Simulation summary

1. BaSrAu<sub>10</sub> (P6/mmm): GGA-PBEsol (remark: doubtful: the cell and its end members may not have kept one structure) enthalpy of mixing ΔH<sub>mix</sub> from the P6/mmm end members BaAu<sub>5</sub> and SrAu<sub>5</sub> 1.183 meV/atom